DFT results

Zn₂PtSi (space group P6₃/mmc, No. 194)
functional: DFT-LDA
remark: doubtful: the k-mesh, or the interpolation on it, may be too coarse
density of states within about 0.2 eV of the Fermi level: 0.227 states/eV per atom

Pt₆IrMn (space group I4/mmm, No. 139), under biaxial strain of +1.2% in the (001) plane
functional: r²SCAN+rVV10
density of states within about 0.4 eV of the Fermi level: 0.994 states/eV per atom
largest spin moment on one atom: 4.279 μB

TiCuPt3Al (space group Amm2), on the lattice of TiCuAg3Al
functional: r2SCAN meta-GGA
density of states within about 0.2 eV of the Fermi level: 0.570 states/eV per atom

Ruddlesden–Popper Sr3V2O7 (space group I4/mmm), +3.6% uniaxial strain along [100]
functional: BEEF-vdW
net magnetic moment: 0.1 μB/atom

Pt₃NiO₈ (space group P3̄m1, No. 164)
functional: r²SCAN+rVV10
mean electron effective mass: 1.91 m_e

PdNiPt₂Zr₄ (space group Pm, No. 6), under biaxial strain of +0.8% in the (001) plane
functional: r²SCAN-L
density of states within about 0.2 eV of the Fermi level: 0.778 states/eV per atom

Co6PtNi (space group C2/m)
functional: HSE06 hybrid DFT
remark: doubtful: it includes the strain energy of another functional's geometry
formation energy: -0.2 eV/atom

CrAgRb₂I₆ (space group P3̄m1, No. 164), antiferromagnetic order between adjacent (101̄1) planes
functional: HSE06 hybrid DFT
largest spin moment on one atom: 3.257 μB